First-principles data

| Compound | System | Method | Remark | Result |
|---|---|---|---|---|
| α-PbO2-type TiO2 | stress-free | PBEsol | the same calculation in r2SCAN+rVV10 missed its lab check; these methods wrongly put other TiO2 phases below rutile; the α-PbO2-type cell's phonons weren't tested | relative phase energy E − E(rutile) -22.4 meV per formula unit |
| N substitutional at the S site of freestanding single-layer 1T-ZrS$_2$ | - | r2SCAN+rVV10 with spin–orbit coupling | a shallow level, mostly set by the cell's size; depends on the cell's size; one charge is never the lowest in HSE06 (negative U); such values missed their lab check | trap level E$_t$ − E$_v$ (0/-1) 0.18 eV; trap depth E$_c$ − E$_t$ (0/-1) 1.32 eV; (0/-1) transition level referenced to vacuum -6.58 eV |